Simulation summary

the aqueous cleavage of the Si-Si bond of SiH(SiH3)F-SiH3 (a cluster model of silicon) by acid hydrolysis with H3O⁺, 3 further explicit waters, etchant at 1 mol/L, associative path by ωB97M-V/SMD//B3LYP-D4 (remark: this method missed its lab check; the change with temperature is unreliable; probably too high, as the hydronium must stay beside the bond) → Δ‡G at 80 °C (greatest increase from the reactants or any preceding local minimum) 169.5 kJ mol⁻¹, common logarithm of the transition-state theory (TST) rate per bond per second in 1 molar etchant at 80 °C -12.2, Δ‡G at 160 °C (greatest increase from the reactants or any preceding local minimum) 186.3 kJ mol⁻¹, common logarithm of the transition-state theory (TST) rate per bond per second in 1 molar etchant at 160 °C -9.5
aqueous oxidation of the Si-Si bond of SiH(OH)-SiH2 in the ring SiH(OH)(SiH2)3 (a cluster model of amorphous silicon) by HO2⁻, 3 additional explicit water molecules, 1 M etchant, stepwise oxidation by ωB97M-V/SMD//B3LYP-D4 (remark: this method missed its lab check; the change with temperature is unreliable) → activation free energy at 80 °C (largest rise from the reactants or any earlier minimum, on or off the pathway) 42.2 kJ mol⁻¹, common logarithm of the transition-state theory (TST) rate per bond per second in 1 molar etchant at 80 °C 6.6
the aqueous cleavage of the Ge-Si bond of GeH3-SiH3 (a cluster model of SiGe) by OH⁻ with N(CH3)4⁺, 3 further explicit waters, etchant at 1 mol/L, its parts already together, direct path with no adduct by ωB97M-V/SMD//B3LYP-D4 (remark: this method missed its lab check; the change with temperature is unreliable; ωB97M-V's barriers for Ge and SiGe are far above those from measured etch rates) → Δ‡G at 80 °C (greatest increase from the reactants or any preceding local minimum) 117.5 kJ mol⁻¹, log₁₀(k_TST/s⁻¹) per bond (80 °C, [preassociated etchant] = 1 M) -4.5
aqueous cleavage of the Si-Si bond of SiF-Si at a corner of a ten-atom cage cut from silicon and capped with H, as on a (111) face (a cluster model of silicon) by acid hydrolysis with H3O⁺, 3 added explicit waters, c(etchant) = 1 mol/L, along the associative path by ωB97M-V/SMD//B3LYP-D4 (remark: this method missed its lab check; the change with temperature is unreliable; rough, as its top isn't a saddle; a lower path may exist; probably too high, as the hydronium must stay beside the bond) → Δ‡G at 80 °C (greatest increase from the reactants or any preceding local minimum) 176.7 kJ mol⁻¹, common logarithm of the transition-state theory (TST) rate per bond per second in 1 molar etchant at 80 °C -13.3, Δ‡G at 160 °C (greatest increase from the reactants or any preceding local minimum) 193.8 kJ mol⁻¹, common logarithm of the transition-state theory (TST) rate per bond per second in 1 molar etchant at 160 °C -10.4
reaction of H₃PO₄ with ZrF₃–OZr(OH)₃ (model compound for ZrO₂) that cleaves the Zr–O linkage in aqueous solution, 3 extra explicit H2O, [etchant] = 1 M, incoming ligand coordinates to the metal first by ωB97M-V/SMD//B3LYP-D4 (remark: this method missed its lab check; the change with temperature is unreliable; the metal has fewer neighbors than in many solids, so may react far more easily than its film; the metal may hold too few waters; ωB97M-V's barriers on metals are below measured ones; forms with a further bridge, which can be much lower, were left out) → Δ‡G at 80 °C (greatest increase from the reactants or any preceding local minimum) 43.9 kJ mol⁻¹, common logarithm of the transition-state theory (TST) rate per bond per second in 1 molar etchant at 80 °C 6.4, Δ‡G at 160 °C (greatest increase from the reactants or any preceding local minimum) 45.2 kJ mol⁻¹, common logarithm of the transition-state theory (TST) rate per bond per second in 1 molar etchant at 160 °C 7.5
breaking of the silicon-silicon bond in Si(OH)₃-SiH(SiH₃)₂ (a molecular model of silicon) by the HF₂⁻ ion in water, 3 added explicit waters, c(etchant) = 1 mol/L, along the associative path by ωB97M-V/SMD//B3LYP-D4 (remark: this method missed its lab check; the change with temperature is unreliable) → Δ‡G at 80 °C (greatest increase from the reactants or any preceding local minimum) 56.9 kJ mol⁻¹, common logarithm of the transition-state theory (TST) rate per bond per second in 1 molar etchant at 80 °C 4.5
Si-N scission by HF with HCl (aqueous, SiCN modeled as the cluster Si(CH₃)₂(NH₂)-NHSiH₃), 3 additional explicit water molecules, 1 M preassociated etchant, associative pathway by ωB97M-V/SMD//B3LYP-D4 (remark: this method missed its lab check; the change with temperature is unreliable; ωB97M-V's Si-N barriers are far below those from measured etch rates) → Δ‡G at 80 °C (greatest increase from the reactants or any preceding local minimum) 35.7 kJ mol⁻¹, log₁₀(k_TST/s⁻¹) per bond (80 °C, [preassociated etchant] = 1 M) 7.6
reaction of HF with Hf(OH)₃–OHf(OH)₃ (model compound for HfO₂) that cleaves the Hf–O linkage in aqueous solution, 4 extra explicit H2O, [etchant] = 1 M, incoming ligand coordinates to the metal first by ωB97M-V/SMD//B3LYP-D4 (remark: this method missed its lab check; the change with temperature is unreliable; the metal has fewer neighbors than in many solids, so may react far more easily than its film; the metal may hold too few waters; ωB97M-V's barriers on metals are below measured ones; forms with a further bridge, which can be much lower, were left out) → Δ‡G at 80 °C (greatest increase from the reactants or any preceding local minimum) 55.8 kJ mol⁻¹, common logarithm of the transition-state theory (TST) rate per bond per second in 1 molar etchant at 80 °C 4.6
aqueous oxidation of the Si-C bond in Si(OH)₂F-CH₂SiH₃, a cluster model of SiC or SiCO, by H₂SO₅, +3 explicit H2O, [preassociated etchant] = 1 M, stepwise oxidation by ωB97M-V/SMD//B3LYP-D4 (remark: this method missed its lab check; the change with temperature is unreliable; probably too high, as this functional overestimates saddles with a long O-O bond) → Δ‡G at 80 °C (greatest increase from the reactants or any preceding local minimum) 153.0 kJ mol⁻¹, log₁₀(k_TST/s⁻¹) per bond (80 °C, [preassociated etchant] = 1 M) -9.8, Δ‡G at 130 °C (greatest increase from the reactants or any preceding local minimum) 163.9 kJ mol⁻¹, log₁₀(k_TST/s⁻¹) per bond (130 °C, [preassociated etchant] = 1 M) -8.3
the aqueous cleavage of the In-N bond of InF2(H2O)-NHIn(OH)2(H2O) (a cluster model of InN) by water, 3 further explicit waters, in pure water, hydrolysis by ωB97M-V/SMD//B3LYP-D4 (remark: this method missed its lab check; the change with temperature is unreliable; the metal has fewer neighbors than in many solids, so may react far more easily than its film; the metal may hold too few waters; ωB97M-V's barriers on metals are below measured ones; forms with a further bridge, which can be much lower, were left out) → Δ‡G at 80 °C (greatest increase from the reactants or any preceding local minimum) 69.7 kJ mol⁻¹, log10 of the per-bond transition state theory rate in s⁻¹ at 80 °C in pure H2O 2.6, Δ‡G at 160 °C (greatest increase from the reactants or any preceding local minimum) 71.3 kJ mol⁻¹, log10 of the per-bond transition state theory rate in s⁻¹ at 160 °C in pure H2O 4.4
Si–O bond cleavage in Si(OH)F₂-OSiH₃ (a cluster model of SiO₂) by H₃PO₄ together with H₃O⁺ in aqueous solution, 3 additional explicit water molecules, 1 M preassociated etchant, associative pathway by ωB97M-V/SMD//B3LYP-D4 (remark: this method missed its lab check; the change with temperature is unreliable) → Δ‡G at 80 °C (greatest increase from the reactants or any preceding local minimum) 75.6 kJ mol⁻¹, log₁₀(k_TST/s⁻¹) per bond (80 °C, [preassociated etchant] = 1 M) 1.7, Δ‡G at 160 °C (greatest increase from the reactants or any preceding local minimum) 92.5 kJ mol⁻¹, log₁₀(k_TST/s⁻¹) per bond (160 °C, [preassociated etchant] = 1 M) 1.8
Si–O cleavage reaction Si(CH₃)₂(OH)–OSiH₃ + HF₂⁻ + NH₄⁺ in water (cluster model of low-κ OSG), 3 additional explicit water molecules, 1 M preassociated etchant, associative pathway by ωB97M-V/SMD//B3LYP-D4 (remark: this method missed its lab check; the change with temperature is unreliable) → Δ‡G at 80 °C (greatest increase from the reactants or any preceding local minimum) 83.9 kJ mol⁻¹, log₁₀(k_TST/s⁻¹) per bond (80 °C, [preassociated etchant] = 1 M) 0.5
the aqueous cleavage of the Si-Ge bond of Si(GeH3)3-GeH3 (a cluster model of SiGe) by OH⁻ with N(CH3)4⁺, 3 further explicit waters, etchant at 1 mol/L, its parts already together, associative path by ωB97M-V/SMD//B3LYP-D4 (remark: this method missed its lab check; the change with temperature is unreliable; ωB97M-V's barriers for Ge and SiGe are far above those from measured etch rates) → Δ‡G at 80 °C (greatest increase from the reactants or any preceding local minimum) 54.7 kJ mol⁻¹, log₁₀(k_TST/s⁻¹) per bond (80 °C, [preassociated etchant] = 1 M) 4.8
aqueous oxidation of the Si-As bond of SiH2(OH)-AsH2 (a cluster model of arsenic-doped silicon) by H2SO5, +3 explicit H2O, [preassociated etchant] = 1 M, stepwise oxidation by ωB97M-V/SMD//B3LYP-D4 (remark: this method missed its lab check; the change with temperature is unreliable; B3LYP-D4 and ωB97M-V disagree, so the saddle may be misplaced) → Δ‡G at 80 °C (greatest increase from the reactants or any preceding local minimum) 99.1 kJ mol⁻¹, log₁₀(k_TST/s⁻¹) per bond (80 °C, [preassociated etchant] = 1 M) -1.8, Δ‡G at 130 °C (greatest increase from the reactants or any preceding local minimum) 108.0 kJ mol⁻¹, log₁₀(k_TST/s⁻¹) per bond (130 °C, [preassociated etchant] = 1 M) -1.1
Si–O bond cleavage in Si(OH)₃-OSi(OH)₃ (a cluster model of SiO₂) by H₃PO₄ together with H₃O⁺ in aqueous solution, 3 additional explicit water molecules, 1 M preassociated etchant, associative pathway by ωB97M-V/SMD//B3LYP-D4 (remark: this method missed its lab check; the change with temperature is unreliable) → Δ‡G at 80 °C (greatest increase from the reactants or any preceding local minimum) 87.0 kJ mol⁻¹, log₁₀(k_TST/s⁻¹) per bond (80 °C, [preassociated etchant] = 1 M) 0.0, Δ‡G at 160 °C (greatest increase from the reactants or any preceding local minimum) 107.0 kJ mol⁻¹, log₁₀(k_TST/s⁻¹) per bond (160 °C, [preassociated etchant] = 1 M) 0.1
Sn(OH)₃–OSn(OH)₃ + H2O (aqueous Sn–O cleavage assisted by NH₃, SnO₂ cluster model), 3 additional explicit water molecules, 1 M etchant, hydrolysis by ωB97M-V/SMD//B3LYP-D4 (remark: this method missed its lab check; the change with temperature is unreliable; the metal has fewer neighbors than in many solids, so may react far more easily than its film; the metal may hold too few waters; ωB97M-V's barriers on metals are below measured ones; forms with a further bridge, which can be much lower, were left out) → Δ‡G at 80 °C (greatest increase from the reactants or any preceding local minimum) 47.5 kJ mol⁻¹, common logarithm of the transition-state theory (TST) rate per bond per second in 1 molar etchant at 80 °C 5.8
aqueous cleavage of the Si-Ge bond of SiH-Ge at a corner of a ten-atom cage cut from silicon and capped with H, as on a (111) face, with Si elsewhere (a cluster model of SiGe) by HF2⁻, 3 added explicit waters, c(etchant) = 1 mol/L, along the associative path by ωB97M-V/SMD//B3LYP-D4 (remark: this method missed its lab check; the change with temperature is unreliable; rough, as its top isn't a saddle; ωB97M-V's barriers for Ge and SiGe are far above those from measured etch rates) → Δ‡G at 80 °C (greatest increase from the reactants or any preceding local minimum) 97.3 kJ mol⁻¹, common logarithm of the transition-state theory (TST) rate per bond per second in 1 molar etchant at 80 °C -1.5
reaction of HF with SiH₂(GeH₃)–GeH₃ (model compound for SiGe) that cleaves the Si–Ge linkage in aqueous solution, no extra explicit H2O, [etchant] = 1 M, direct route, no adduct by ωB97M-V/SMD//B3LYP-D4 (remark: this method missed its lab check; the change with temperature is unreliable; ωB97M-V's barriers for Ge and SiGe are far above those from measured etch rates) → Δ‡G at 80 °C (greatest increase from the reactants or any preceding local minimum) 193.5 kJ mol⁻¹, common logarithm of the transition-state theory (TST) rate per bond per second in 1 molar etchant at 80 °C -15.8
the aqueous cleavage of the In-O bond of In(OH)2(H2O)-OIn(OH)2(H2O) (a cluster model of In2O3) by HF with H3O⁺, 3 further explicit waters, etchant at 1 mol/L, its parts already together, a path on which the metal first binds the new group by ωB97M-V/SMD//B3LYP-D4 (remark: this method missed its lab check; the change with temperature is unreliable; a structure keeps a stray imaginary mode; the metal has fewer neighbors than in many solids, so may react far more easily than its film; the metal may hold too few waters; ωB97M-V's barriers on metals are below measured ones; forms with a further bridge, which can be much lower, were left out) → Δ‡G at 80 °C (greatest increase from the reactants or any preceding local minimum) 52.0 kJ mol⁻¹, log₁₀(k_TST/s⁻¹) per bond (80 °C, [preassociated etchant] = 1 M) 5.2
the aqueous cleavage of the Ta-O bond of TaO(OH)2-OTaO(OH)2 (a cluster model of Ta2O5) by acid hydrolysis with H3O⁺, 3 further explicit waters, etchant at 1 mol/L, hydrolysis by ωB97M-V/SMD//B3LYP-D4 (remark: this method missed its lab check; the change with temperature is unreliable; the metal has fewer neighbors than in many solids, so may react far more easily than its film; the metal may hold too few waters; ωB97M-V's barriers on metals are below measured ones; forms with a further bridge, which can be much lower, were left out) → Δ‡G at 80 °C (greatest increase from the reactants or any preceding local minimum) 68.3 kJ mol⁻¹, common logarithm of the transition-state theory (TST) rate per bond per second in 1 molar etchant at 80 °C 2.8, Δ‡G at 160 °C (greatest increase from the reactants or any preceding local minimum) 69.3 kJ mol⁻¹, common logarithm of the transition-state theory (TST) rate per bond per second in 1 molar etchant at 160 °C 4.6
the aqueous cleavage of the In-As bond of In(OH)2(H2O)-AsH2 (a cluster model of InAs) by acid hydrolysis with H3O⁺, 1 further explicit water, etchant at 1 mol/L, hydrolysis by ωB97M-V/SMD//B3LYP-D4 (remark: this method missed its lab check; the change with temperature is unreliable; the metal has fewer neighbors than in many solids, so may react far more easily than its film; the metal may hold too few waters; with so few waters the barrier may be far off; ωB97M-V's barriers on metals are below measured ones) → Δ‡G at 80 °C (greatest increase from the reactants or any preceding local minimum) 119.6 kJ mol⁻¹, common logarithm of the transition-state theory (TST) rate per bond per second in 1 molar etchant at 80 °C -4.8, Δ‡G at 160 °C (greatest increase from the reactants or any preceding local minimum) 125.1 kJ mol⁻¹, common logarithm of the transition-state theory (TST) rate per bond per second in 1 molar etchant at 160 °C -2.1
cleavage of the Si–O bond by aqueous HF₂⁻ in the Si(OSiH₃)F₂-OSiH₃ cluster model of SiO₂, 4 added explicit waters, c(etchant) = 1 mol/L, along the associative path by ωB97M-V/SMD//B3LYP-D4 (remark: this method missed its lab check; the change with temperature is unreliable; rough, as its top isn't a saddle) → Δ‡G at 80 °C (greatest increase from the reactants or any preceding local minimum) 37.0 kJ mol⁻¹, common logarithm of the transition-state theory (TST) rate per bond per second in 1 molar etchant at 80 °C 7.4
aqueous reaction Si(CH₃)F₂-OSiH₃ + H2O (Si–O cleavage, low-k organosilicate cluster model), associative reaction in pure water with 3 more waters included explicitly by ωB97M-V/SMD//B3LYP-D4 (remark: this method missed its lab check; the change with temperature is unreliable) → Δ‡G at 80 °C (greatest increase from the reactants or any preceding local minimum) 83.4 kJ mol⁻¹, log10 of the per-bond transition state theory rate in s⁻¹ at 80 °C in pure H2O 0.5, Δ‡G at 160 °C (greatest increase from the reactants or any preceding local minimum) 97.6 kJ mol⁻¹, log10 of the per-bond transition state theory rate in s⁻¹ at 160 °C in pure H2O 1.2
H₂F₃⁻-mediated Si–N bond breaking in the Si(NHSiH₃)(NH₂)₂-NHSiH₃ cluster model of silicon nitride in water, 3 added explicit waters, c(etchant) = 1 mol/L, along the associative path by ωB97M-V/SMD//B3LYP-D4 (remark: this method missed its lab check; the change with temperature is unreliable; probably overstates the barrier, as another protonated group would leave first; ωB97M-V's Si-N barriers are far below those from measured etch rates) → Δ‡G at 80 °C (greatest increase from the reactants or any preceding local minimum) 42.5 kJ mol⁻¹, common logarithm of the transition-state theory (TST) rate per bond per second in 1 molar etchant at 80 °C 6.6